Calculated properties

At the PBEsol level, TaZn2 (space group Fd-3m) shows a formation energy from the elements of -0.1 eV per atom. According to RPA@r2SCAN, PdCu2Zn2 (space group No. 166) has a formation energy from the elements of -0.3 eV per atom. At the HSE06 level, ZrNbRu2Co2 (space group Imm2) (remark: doubtful: it includes the strain energy of another functional's geometry) shows a formation energy from the elements of 0.1 eV per atom. According to LDA, Bi2Sb4Se9 (space group P-1) (remark: doubtful: it includes the strain energy of another functional's geometry) has a formation energy from the elements of -0.3 eV per atom. According to PBEsol, CoPt3Ti3Al (space group No. 21) has a formation energy from the elements of -0.8 eV per atom. At the SevenNet-l3i5+D3(BJ) (machine-learned potential) level, ordered HgSe0.5Te0.5 (space group No. 121) shows a formation energy from the elements of -0.1 eV per atom. At the RPA@r2SCAN level, W2AuAl (space group No. 139) shows a formation energy from the elements of 0.2 eV per atom. At the MS2 level, PbZn2SeTe2 (space group No. 156) (remark: doubtful: it includes the strain energy of another functional's geometry) shows a formation energy from the elements of -0.3 eV per atom. At the HSE06 level, Rh5GaAs (space group No. 123) (remark: doubtful: it includes the strain energy of another functional's geometry) shows a formation energy from the elements of -0.5 eV per atom. At the rSCAN level, HgGeSe (space group P3m1) (remark: doubtful: it includes the strain energy of another functional's geometry) shows a formation energy from the elements of -0.1 eV per atom. At the LDA level, Y2MnCuSi4 (space group No. 38) (remark: doubtful: it includes the strain energy of another functional's geometry) shows a formation energy from the elements of -0.6 eV per atom. According to PBEsol, Ag2In (space group No. 12) has a formation energy from the elements of 0.0 eV per atom. At the LAK level, LuGaO3 (space group No. 74) (remark: doubtful: it includes the strain energy of another functional's geometry) shows a formation energy from the elements of -2.9 eV per atom. According to PBEsol, ordered In0.5Ga0.5Se (space group No. 74) has a formation energy from the elements of -0.4 eV per atom. At the SCAN level, HfNbS2Te2 (space group No. 156) (remark: doubtful: it includes the strain energy of another functional's geometry) shows a formation energy from the elements of -1.0 eV per atom. At the r2SCAN+rVV10 level, Sr3AsClBr2 (space group No. 123) (remark: doubtful: it includes the strain energy of another functional's geometry) shows a formation energy from the elements of -2.3 eV per atom. At the r2SCAN+rVV10 level, 2H-tantalum ditelluride (remark: doubtful: it includes the strain energy of another functional's geometry) shows a formation energy from the elements of -0.4 eV per atom. According to r²SCAN, Zn2N (space group No. 136) has a formation energy from the elements of 0.3 eV per atom. According to HSE06, WRh2Al3 (space group No. 123) (remark: doubtful: it includes the strain energy of another functional's geometry) has a formation energy from the elements of -0.8 eV per atom. At the r²SCAN level, HfTiRhAu3 (space group P4mm) shows a formation energy from the elements of -0.7 eV per atom. According to PET-OMat-S (machine-learned potential), NbCu2Co (space group P4/mmm) has a formation energy from the elements of 0.2 eV per atom. At the r²SCAN level, PtZn3 (space group I4/mmm) shows a formation energy from the elements of -0.4 eV per atom. According to MACE-MPA-0 (machine-learned potential), KSmS2 (space group No. 166) has a formation energy from the elements of -1.9 eV per atom. According to HSE06, ordered ScGa0.5Al1.5 (space group No. 166) has a formation energy from the elements of -0.6 eV per atom. According to BEEF-vdW, SnSb4Se7 (space group No. 164) has a formation energy from the elements of -0.3 eV per atom. According to HSE06, Ta2MoO6 (space group No. 162) has a formation energy from the elements of -2.4 eV per atom. According to rev-vdW-DF2, SnSTe (space group No. 187) has a formation energy from the elements of -0.1 eV per atom. At the PBEsol level, BaGeBi2 (space group No. 63) shows a formation energy from the elements of -0.4 eV per atom. According to BEEF-vdW, Au7Cu (space group No. 139) has a formation energy from the elements of 0.0 eV per atom. According to PBEsol, ordered MgW0.5Mo0.5N2 (space group No. 187) has a formation energy from the elements of -1.1 eV per atom. According to LDA, HIrS2 (space group No. 31) (remark: doubtful: it includes the strain energy of another functional's geometry) has a formation energy from the elements of -0.4 eV per atom. According to RPA@r2SCAN, zirconium monosulfide (space group No. 189) has a formation energy from the elements of -1.6 eV per atom.